Simulation summary

Compound, Space group, System, Method, Remark, Result
r-BN, R3m, "sheet, 3 layers", GGA-PBE, doubtful, ionization potential (IP) 5.60 eV
PtAgCu2, "Pmm2, orthorhombic", -, r²SCAN, -, a-axis lattice constant 2.766 Å; lattice constant b 3.719 Å; c-axis lattice parameter 5.449 Å